DFT results

## reaction of adsorbed BH3 with adsorbed F to give adsorbed BH2 and adsorbed HF on Mo(110) pre-covered with 7.1 F atoms per nm², 1.12 nm² cell
rev-vdW-DF2 results
remark: the layer rearranges into a higher form than its reference, and a lower one may exist
d_TS(B-H), breaking bond: 1.89 Å
hydrogen-fluorine distance in the activated complex (bond being formed): 1.17 Å
ν‡ (magnitude of the imaginary frequency, fixed slab): 887 1/cm
Bader charge on the adsorbate in the transition state (net): -0.95 e
ZPE difference between transition state and initial state: -0.14 eV